HfPd2Pt in Cmcm
functional: LDA
density of states within about 0.2 eV of the Fermi level: 0.264 states/eV per atom

Ti4CO5 in C2/m
functional: HISS
density of states within about 0.2 eV of the Fermi level: 0.156 states/eV per atom

ScMnGe in P4/nmm
functional: PBEsol
density of states within about 0.2 eV of the Fermi level: 0.673 states/eV per atom
spin polarisation near the Fermi level: -17.98 %
largest spin moment on one atom: 2.129 μB

GaMg2PtSr in I4mm
functional: PBEsol
density of states within about 0.2 eV of the Fermi level: 0.523 states/eV per atom

IrPt8 in I4/mmm, (100) surface, 8.3 Å film
functional: HSE06
density of states within about 0.2 eV of the Fermi level: 1.198 states/eV per atom

CoIr3 (100) in Imm2, 4.0 Å film
functional: HSE12s
density of states within about 0.2 eV of the Fermi level: 0.381 states/eV per atom
spin polarisation near the Fermi level: 23.82 %
largest spin moment on one atom: 2.618 μB

FeZn (110) in P4/mmm, 10.7 Å film
functional: r2SCAN
density of states within about 0.2 eV of the Fermi level: 0.564 states/eV per atom
largest spin moment on one atom: 2.778 μB

rutile ruthenium dioxide (110), 9.5 Å film
functional: PBEsol
density of states within about 0.2 eV of the Fermi level: 0.710 states/eV per atom

Al6CuNiPt2 (11-20) in P3m1, 8.3 Å film
functional: PBEsol
density of states within about 0.2 eV of the Fermi level: 0.351 states/eV per atom

GeInMg2Sr (100) in I4mm, 6.8 Å film
functional: HSE06
density of states within about 0.2 eV of the Fermi level: 0.358 states/eV per atom

CrV4 (10-11) in R-3m, 13.8 Å film
functional: LDA
density of states within about 0.2 eV of the Fermi level: 1.310 states/eV per atom

AgSn in I4/m, (101) surface, 8.9 Å film
functional: HSE06
density of states within about 0.2 eV of the Fermi level: 0.320 states/eV per atom

PtBiSb in P213, (001) surface, 9.9 Å film
functional: GAM
density of states within about 0.2 eV of the Fermi level: 0.434 states/eV per atom

AuMg6Zn (100) in I4/mmm, 4.6 Å film
functional: HSE06
density of states within about 0.2 eV of the Fermi level: 0.350 states/eV per atom

AlGa2LaMg (100) in I-4m2, 6.5 Å film
functional: LDA
density of states within about 0.2 eV of the Fermi level: 0.796 states/eV per atom

Fe2C, (010) film, about 10 Å thick
functional: PBEsol
density of states within about 0.2 eV of the Fermi level: 0.874 states/eV per atom
spin polarisation near the Fermi level: -31.98 %
largest spin moment on one atom: 2.498 μB

SrAl in P63/mmc
functional: HSE06
density of states within about 0.2 eV of the Fermi level: 0.421 states/eV per atom

Fe3Pd5 (110) in P4/mmm, 5.7 Å film
functional: HSEsol
density of states within about 0.2 eV of the Fermi level: 0.331 states/eV per atom
largest spin moment on one atom: 3.557 μB

B2TiW in Amm2
functional: r2SCAN
density of states within about 0.2 eV of the Fermi level: 0.191 states/eV per atom
mean Fermi velocity: 4.958 10⁵ m/s

In2TaTi3 (110) in P4/mmm, 9.3 Å film
functional: PBEsol
density of states within about 0.2 eV of the Fermi level: 1.389 states/eV per atom

LaNi2Ga in R-3m, (11-20) surface, 12.4 Å film
functional: HSEsol
density of states within about 0.2 eV of the Fermi level: 0.514 states/eV per atom

As2CaRhRu in I-4m2
functional: PBEsol
density of states within about 0.2 eV of the Fermi level: 0.393 states/eV per atom
shear modulus (Hill average): 47.41 GPa
Young's modulus (Hill average): 122.4 GPa
elastic constant C11: 206.5 GPa
elastic constant C12: 99.89 GPa
elastic constant C13: 65.90 GPa

As3Y2Zr (110) in I4/mmm, 11.2 Å film
functional: mBEEF
density of states within about 0.2 eV of the Fermi level: 0.282 states/eV per atom

TaRuCu2 in I4/mmm, (100) surface, 5.4 Å film
functional: N12
density of states within about 0.2 eV of the Fermi level: 0.921 states/eV per atom

Ta2Pt in I4/mcm
functional: HSE06
density of states within about 0.2 eV of the Fermi level: 0.463 states/eV per atom

La3Au2Si4 in C2/m, (010) surface, 8.5 Å film
functional: r2SCAN
density of states within about 0.2 eV of the Fermi level: 0.387 states/eV per atom

Al3Co4Ta (100) in I4/mmm, 10.2 Å film
functional: HSE12
density of states within about 0.2 eV of the Fermi level: 0.236 states/eV per atom
spin polarisation near the Fermi level: 1.96 %
largest spin moment on one atom: 1.708 μB

fcc ruthenium monohydride (110), 11.2 Å film
functional: r2SCAN
density of states within about 0.2 eV of the Fermi level: 0.690 states/eV per atom

Ag2BaSb2 in P4/nmm
functional: HSE06
density of states within about 0.2 eV of the Fermi level: 0.283 states/eV per atom

Ta4W in I4/m, (100) surface, 10.9 Å film
functional: r2SCAN
density of states within about 0.2 eV of the Fermi level: 0.968 states/eV per atom

AlIrTa in P-62m
functional: HSE06
density of states within about 0.2 eV of the Fermi level: 0.289 states/eV per atom

AuPtW (101) in P4/nmm, 8.1 Å film
functional: PBEsol
density of states within about 0.2 eV of the Fermi level: 0.655 states/eV per atom